Calculated properties

Compound	System	Method	Remark	Spin moment change Δm_s of the FM slab on coating [μB per molecule]
pristine Ni(111)	ordered monolayer of the thiol C11H25NS (R-SH → RS* + ½ H2, R = 11-aminoundecyl), grafting density 3.85 molecules/nm², 1 per simulation cell	optB88-vdW on rev-vdW-DF2 geometries	not checked against measurements; uncertain by about 0.2 μB	-0.3